Task: estimate the ωB97X-D3(BJ) result for the gas-phase protolysis Hf(NH2)Cl3 + NH3 → Hf(NH2)2Cl2 + HCl.
Answer: Hf-N distance (new bond, first product) 2.02 angstrom, Hf-N Mayer BO (bond formed, product 1) 1.17, Hirshfeld charge of Hf in the first product 0.73 e, d(H–Cl) of the new bond in the second product 1.28 angstrom and Mayer bond order of the second product's new hydrogen–chlorine bond 0.99